DFT results

## Au2NiSn (P4/mmm)
SevenNet-l3i5 (machine-learned potential) results
lowest zone-centre optic mode frequency (negative when imaginary): -27.76 1/cm

## PtCu5 (P2/m)
HSE06 results
lowest zone-centre optic mode frequency (negative when imaginary): 73.24 1/cm

## Ca5Au4Pb (P4/mmm)
SevenNet-0 (machine-learned potential) results
lowest zone-centre optic mode frequency (negative when imaginary): 23.20 1/cm

## NaAu3VTe4 (P-43m)
SevenNet-0 (machine-learned potential) results
lowest zone-centre optic mode frequency (negative when imaginary): -42.78 1/cm